DFT results

| compound | symmetry | theory | result |
|---|---|---|---|
| Hf-Ta compound HfTa7 | P4/mmm, tetragonal | r2SCAN | crystal density 16.19 g/cm^3; average nearest-neighbor distance 2.869 Å; a-axis length 4.711 Å; unit-cell edge length c 6.678 Å; average Hf-site bond length (8 nearest neighbors) 2.925 Å |
| niobium tin oxide Nb3SnO6 | P6_322, hexagonal | r2SCAN | crystal density 5.807 g/cm^3; average nearest-neighbor distance 2.137 Å; a-axis length 5.093 Å; unit-cell edge length c 12.56 Å; average O-site bond length (3 nearest neighbors) 2.107 Å |
| Y4Li2InGa | R-3m | r2SCAN | crystal density 4.660 g/cm^3; average nearest-neighbor distance 3.112 Å; a-axis length 5.188 Å; unit-cell edge length c 25.41 Å; average Li-site bond length (14 nearest neighbors) 3.391 Å |
| GeAs2 | Pa-3 | r2SCAN | crystal density 5.934 g/cm^3; average nearest-neighbor distance 2.469 Å; a-axis length 6.291 Å; avg. 1NN shell distance (As site) 2.382 Å |
| HfNO2Y | I2_12_12_1, orthorhombic | HSE06 | crystal density 8.064 g/cm^3; average nearest-neighbor distance 2.127 Å; a-axis length 5.618 Å; unit-cell edge length b 5.741 Å; unit-cell edge length c 8.003 Å; average Hf-site bond length (6 nearest neighbors) 2.110 Å |
| In4NP2Sb | P3m1 | r2SCAN | crystal density 5.430 g/cm^3; average nearest-neighbor distance 2.445 Å; a-axis length 4.111 Å; unit-cell edge length c 13.73 Å; avg. 1NN shell distance (In site) 2.524 Å |
| calcium iridium iron phosphide CaIrFeP2 | I-4m2, tetragonal | PBEsol | crystal density 7.875 g/cm^3; average nearest-neighbor distance 2.439 Å; a-axis length 3.905 Å; unit-cell edge length c 9.683 Å; average Ir-site bond length (4 nearest neighbors) 2.294 Å |
| BiSb3Se6 | C2/c, monoclinic | PBEsol | crystal density 6.946 g/cm^3; average nearest-neighbor distance 2.858 Å; a-axis length 7.801 Å; unit-cell edge length b 21.66 Å; unit-cell edge length c 6.384 Å; lattice angle β of the conventional cell 111.7 degrees |
| GeIr2Si3Ti4 | Imma, orthorhombic | r2SCAN | crystal density 8.218 g/cm^3; average nearest-neighbor distance 2.468 Å; a-axis length 7.840 Å; unit-cell edge length b 8.726 Å; unit-cell edge length c 8.658 Å |
| C4H9P7 | P2_1/m, monoclinic | rVV10 | crystal density 1.531 g/cm^3; average nearest-neighbor distance 1.461 Å; a-axis length 7.483 Å; unit-cell edge length b 7.217 Å; unit-cell edge length c 11.00 Å; lattice angle β of the conventional cell 90.32 degrees |